Simulation summary

HISS predicts that an indium dangling bond with two P neighbours and one O neighbour plus an added F atom, near an Al$_2$O$_3$/InP(001) (In-terminated) interface (0.3 Å deep in InP, measured from interface 2, its cation-terminated (001) bottom face adjoining Al$_2$O$_3$) (remark: one site in one model; shallow levels aren't counted; a lower structure may be missing; the passivant also bonds to other atoms) has an equilibrium defect charge state across the full band gap of InP of 0.00 e.

HSE06 gives an indium dangling bond with two P neighbours and one O neighbour plus an added H atom, near a HfO$_2$/InP(001) (In-terminated) interface (1.0 Å deep in InP, measured from interface 2, its cation-terminated (001) bottom face adjoining HfO$_2$) (remark: one site in one model; shallow levels aren't counted; a lower structure may be missing; a form with H as a separate proton is probably lower) an equilibrium defect charge state across the full band gap of InP of 0.00 e.